DFT results

r2SCAN+rVV10 run on RuCo₃Si₈ (space group Fmmm), neutral Ru-on-Si antisite, 24-atom supercell finished: electronic DOS in a window of about ±0.4 eV centered on the Fermi energy = 0.400 states/eV per atom
HSE06 run on Fe₃O₄ (space group Amm2), substitutional Pt impurity at the Fe site (site 1 of 2), 1 out of 18 finished: net spin magnetisation per cell = 4 μ_B, largest on-site spin moment = 4.126 μ_B
r2SCAN run on Ta3Mo (space group P21/m) finished: smallest interatomic separation = 2.704 Å
HSE06 run on MgIn₅Se₈ (space group I4̄m2), neutral N in an interstitial position, 28-atom supercell finished: electronic DOS in a window of about ±0.4 eV centered on the Fermi energy = 0.114 states/eV per atom
LDA run on (001)-oriented marcasite-type NiSe₂ surface, 9.1 Å thick finished: electronic DOS in a window of about ±0.2 eV centered on the Fermi energy = 0.716 states/eV per atom
SOGGA run on Ti₂PtNiAl₂ (space group P6̄m2) (remark: doubtful: it includes the strain energy of another functional's geometry) finished: formation energy per atom = -0.69 eV per atom
r2SCAN run on Mn₂Ga₂Ge (space group P3̄m1) finished: lattice parameter along the a axis = 4.160 Å, lattice parameter c = 5.091 Å
HSE06 run on LuBiO3 (space group R3c) finished: mean atomic volume = 15.7 Å3/atom